Simulation summary

r2SCAN+rVV10 predicts that a free-standing HfO₂ slab (parent phase: polar orthorhombic Pca21, orientation: (001), cation layers: 6) (polar axis c, 1×2 cell, with 2 × (OH⁻ added on the positive face and H⁺ added on the negative face), doped with 1 Nb for Hf and 1 N for O per 52 Å² cell, dopants in the outermost cation layer at the polarization's negative face) (remark: not checked against measurements) has an average effective coordination number (ECN) of niobium atoms of 4.4, an average bond length around niobium of 1.927 Å, an average Bader charge on the niobium atoms of 2.75 e, a mean number of cations bound to NH2 of 2, a mean bond length of NH2 of 2.32 Å and a mean Bader charge of NH2 of -0.62 e.